First-principles data

1. CoCsO2 (Cmcm): r²SCAN+rVV10 formation energy -1.46 eV per atom
2. Er6Ca2P7 (Fm-3m): DFT (r2SCAN) formation energy -1.52 eV per atom
3. Hg7O6Cl2 (P-1): r²SCAN+D4 formation energy -0.49 eV per atom
4. Gd3B2N4 (Immm): DFT (r2SCAN) formation energy -1.55 eV per atom
5. Ir2Os2CeB4 (P42): DFT (PBE) formation energy -0.49 eV per atom
6. PbYbLi2 (Fm-3m): r²SCAN+rVV10 formation energy -0.47 eV per atom
7. Na3AlF6 (P21/c): DFT (r2SCAN) formation energy -3.37 eV per atom; vs measured: formation enthalpy -3309.5 kJ/mol (cryolite, 298 K)
8. Ta4Ba5S15 (C2/c): DFT (r2SCAN) formation energy -1.75 eV per atom
9. Mn3MoB4 (Pm): DFT (r2SCAN) formation energy -0.46 eV per atom
10. Tl3Fe2Cl9 (P-3m1): PBE+U formation energy -1.12 eV per atom
11. IrZrB (Pnma): DFT (PBE) formation energy -0.76 eV per atom
12. NiMgRb2Cl6 (P-3m1): r²SCAN+rVV10 formation energy -1.97 eV per atom
13. Fe2KF7 (Cmc21): r²SCAN+U formation energy -2.74 eV per atom
14. MgTi2Co4Be (P4/mmm): DFT (PBE) formation energy -0.29 eV per atom
15. ordered Cs0.4Li0.6I (C2/m): DFT (r2SCAN) formation energy -1.55 eV per atom
16. Pu2C3-type Lu2C3 (I-43d): DFT (r2SCAN) formation energy -0.37 eV per atom